Calculated properties

an isolated slab with 6 metal-atom layers built from bulk P21/c ZrO₂ in the (-111) orientation (bare, doped with 2 N for O and 1 O vacancy per 44 Å² cell, dopants in the outermost cation layer) was studied in one-shot HSE06 on r2SCAN+rVV10 orbitals and geometries (remark: not checked against measurements; the k-mesh can miss a band edge), where its ionisation potential of the dopant-side surface equals 6.48 eV, its ionization potential on the side away from the dopants equals 7.37 eV, its electron affinity of the surface near the dopants equals 1.65 eV, its E_vac − E_CBM at the far surface equals 2.54 eV and its calculated electronic band gap (counting any surface states) equals 4.83 eV. Within HSE06 on r2SCAN+rVV10 geometries, an isolated slab with 6 metal-atom layers built from bulk P21/c HfO₂ in the (100) orientation (clean film held at -3% biaxial lattice strain) (remark: not checked against measurements; the k-mesh can miss a band edge) is found to have an energy from the valence band maximum to the vacuum level (average of both surfaces) of 8.33 eV, an electron affinity averaged over both surfaces of 2.80 eV and a calculated electronic band gap (counting any surface states) of 5.53 eV. a freestanding (110)-oriented tetragonal Hf₀.₅Zr₀.₅O₂ (P42/nmc) thin film with a thickness of 12 cation layers (indices in the a, b, c = 3.6, 3.6, 5.2 Å setting, Hf/Zr alternating plane by plane, adsorbate-free) was studied in one-shot HSE06 on r2SCAN+rVV10 orbitals and geometries (remark: this method missed its lab check; it may have no barrier to the lower form; only metastable; the k-mesh can miss a band edge), where its ionization energy from the bulk VBM at the surface with the higher vacuum level equals 8.87 eV and its E_vac − E_VBM(bulk) on the side with the lower vacuum level equals 8.67 eV.